## aluminum nitride, Ga incorporated on the Al sublattice neighboring Li incorporated on the Al sublattice (Ga_Al–Li_Al), charge +1, spin 3/2, about Cs symmetry, nucleus: N with 3 Al at 1.89 to 1.92 Å and 1 Li at 2.09 Å, with the most spin, mean of 2 alike
HSE06 results
nitrogen-14 hyperfine interaction tensor eigenvalue closest to zero: -4.99 MHz
intermediate-magnitude principal value of the ¹⁴N hyperfine tensor: -5.05 MHz
¹⁴N HFC tensor principal value of greatest magnitude: 28.6 MHz
core spin-polarisation contribution to the ¹⁴N Fermi contact term: -11.2 MHz

## gallium nitride, Al incorporated on the Ga sublattice neighboring B incorporated on the Ga sublattice (Al_Ga–B_Ga), charge +1, spin 1/2, about Cs symmetry, nucleus: N with 1 Al at 1.89 Å and 3 Ga at 1.95 to 1.96 Å, 2.89 Å from the atom with the most spin
HSE06 results
nitrogen-14 hyperfine interaction tensor eigenvalue closest to zero: 2.04 MHz
intermediate-magnitude principal value of the ¹⁴N hyperfine tensor: 2.07 MHz
¹⁴N HFC tensor principal value of greatest magnitude: 9.24 MHz
core spin-polarisation contribution to the ¹⁴N Fermi contact term: -2.23 MHz